DFT results

Within MACE-MPA-0 (machine-learned potential), ZrTaC₂ (R-3m, no. 166) is found to have an average volume per atom of 12 Å^3/atom.